Simulation summary

[BLYP] Ba2FeNbO6 in P4/mmm: DOS within ~0.4 eV of E_F = 0.217 states/eV per atom, electron spin polarization in an energy window around E_F = -38.61 %, maximum spin magnetic moment on a single atom = 3.216 μB
[GGA-PBEsol] trigonal ThRhGa in P31m, neutral Th on the Rh site (next to 3 Ga and 6 Th), calculated in a cell of 27 atoms: DOS within ~0.4 eV of E_F = 0.683 states/eV per atom
[rev-vdW-DF2] trigonal ordered PtSSe0.5Te0.5 in P3m1: DOS within ~0.4 eV of E_F = 0.263 states/eV per atom
[optB86b-vdW] orthorhombic ordered MoSi0.5Ge1.5 in Pmc21: DOS within ~0.4 eV of E_F = 0.131 states/eV per atom
[LDA] trigonal Zr6C5N in P-31m: DOS within ~0.4 eV of E_F = 0.262 states/eV per atom
[LDA] Fe2Co3Pt3 in P-4m2: DOS within ~0.4 eV of E_F = 1.117 states/eV per atom, electron spin polarization in an energy window around E_F = -24.51 %, maximum spin magnetic moment on a single atom = 2.836 μB
[LDA] tetragonal LaCu2Ge2 in I4/mmm, Si substitutional on Ge, dopant: Si, 25%: DOS within ~0.4 eV of E_F = 0.257 states/eV per atom
[GGA-PBE] monoclinic Si5C3SnGe in Cm: DOS within ~0.4 eV of E_F = 0.196 states/eV per atom
[MS2] tetragonal K2TaCl6 in I4/mmm (remark: doubtful: the average over energy may be far from the value at the Fermi level itself, and can even change the other way): DOS within ~0.4 eV of E_F = 0.532 states/eV per atom
[rSCAN] trigonal YNiAl in P31m, Cu substitutional on Ni (9-fold site), 1 of 9 replaced: DOS within ~0.4 eV of E_F = 0.680 states/eV per atom
[r²SCAN] hexagonal ordered Ta0.5Nb0.5N in P-6m2, neutral Nb vacancy, calculated in a cell of 36 atoms: DOS within ~0.4 eV of E_F = 0.178 states/eV per atom
[GGA-PBE] TaNbCN in P3m1, neutral Nb vacancy, 36-atom cell: DOS within ~0.4 eV of E_F = 0.477 states/eV per atom
[GGA-PBEsol] trigonal Ga3AlN3As in P3m1 (remark: doubtful): DOS within ~0.4 eV of E_F = 0.114 states/eV per atom
[GGA-PBE] MoB2 in P63/mmc, S substituting for B (site 2 of 3), 1 in 32: DOS within ~0.4 eV of E_F = 0.315 states/eV per atom
[GGA-PBEsol] HfWCGe in R3m: DOS within ~0.4 eV of E_F = 0.407 states/eV per atom
[LDA] fluorite-type CoSi2 in Fm-3m, Sn substitutional on Si, 1 of 16 replaced: DOS within ~0.4 eV of E_F = 0.344 states/eV per atom
[vdW-DF-cx] hexagonal TiS in P-6m2: DOS within ~0.4 eV of E_F = 0.338 states/eV per atom
[r²SCAN] HfTi3Si3Ge in Pm: DOS within ~0.4 eV of E_F = 0.358 states/eV per atom
[optB88-vdW] tetragonal Zr2N in P42/mnm, neutral O at an interstitial site, calculated in a cell of 24 atoms: DOS within ~0.4 eV of E_F = 0.495 states/eV per atom
[r²SCAN] tetragonal In2SbBi in P4mm (remark: doubtful): DOS within ~0.4 eV of E_F = 0.244 states/eV per atom
[r²SCAN] body-centered cubic Mo: DOS within ~0.4 eV of E_F = 0.575 states/eV per atom
[PBE+D3(BJ)] monoclinic NbWSe3S in Cm (remark: doubtful): DOS within ~0.4 eV of E_F = 0.481 states/eV per atom
[LDA] orthorhombic ordered W0.6Mo0.4 in Fmmm, Nb substitutional on W (next to 2 Mo and 6 W), dopant: Nb, 4.76%: DOS within ~0.4 eV of E_F = 0.550 states/eV per atom
[r²SCAN] rhombohedral PdNiSi4 in R-3m, neutral C at an interstitial site, calculated in a cell of 24 atoms: DOS within ~0.4 eV of E_F = 0.260 states/eV per atom
[LDA] trigonal Ga2AlPSb2 in P3m1, Ge substitutional on Sb (next to 1 Al and 3 Ga), 1 of 8 replaced: DOS within ~0.4 eV of E_F = 0.157 states/eV per atom
[SCAN] tetragonal CoNiCu in I4mm, neutral Co vacancy, calculated in a cell of 27 atoms: DOS within ~0.4 eV of E_F = 0.802 states/eV per atom, electron spin polarization in an energy window around E_F = -59.47 %, net μ_spin per cell = 20.77 μB, maximum spin magnetic moment on a single atom = 1.981 μB
[LAK] orthorhombic IrMoO5 in Amm2, neutral Ir vacancy, (001) biaxial strain ε = +1.2% (indexed on the ordered crystal's axes), 28 atoms per cell: DOS within ~0.4 eV of E_F = 0.254 states/eV per atom
[GGA-PBE] W2TaMoSe8, isolated sheet (remark: doubtful): DOS within ~0.4 eV of E_F = 0.357 states/eV per atom
[optB88-vdW] monoclinic Al3V3C4O4 in Pm: DOS within ~0.4 eV of E_F = 0.304 states/eV per atom, electron spin polarization in an energy window around E_F = 58.76 %, maximum spin magnetic moment on a single atom = 1.203 μB
[r²SCAN] rhombohedral ScTiH4 in R-3m, neutral Sc on the Ti site, calculated in a cell of 24 atoms: DOS within ~0.4 eV of E_F = 0.245 states/eV per atom
[r²SCAN] Pt2TiAl6 in C2/m, Zn substituting for Al (4-fold site), 1 in 24: DOS within ~0.4 eV of E_F = 0.543 states/eV per atom
[GGA-PBEsol] shandite-type Co3Pb2S2, Al substitutional on Pb (8-fold site), dopant: Al, 12.5%: DOS within ~0.4 eV of E_F = 0.684 states/eV per atom, electron spin polarization in an energy window around E_F = 2.90 %, net μ_spin per cell = 2.176 μB, maximum spin magnetic moment on a single atom = 0.191 μB